DFT results

Crystal	Symmetry	Case	Functional	Result
LaAuZnAs<sub>2</sub>	P3m1	-	r2SCAN+rVV10	computed energy band gap 0.00 eV
Ag<sub>16</sub>Cd<sub>8</sub>RhSi<sub>7</sub>O<sub>32</sub>	P1	-	r2SCANh	ΔE<sub>f</sub> -1.36 eV per atom
NdAg2Zn3	P6/mmm	-	DFT (r2SCAN)	ρ<sub>calc</sub> 8.29 g/cm³; energy above the convex hull of competing phases 0 meV atom⁻¹; total DOS at the Fermi energy 0.44 per eV per atom
Rh6CuAl5	Cmmm	(110) surface	DFT (r2SCAN)	surface energy γ 2.46 J m-2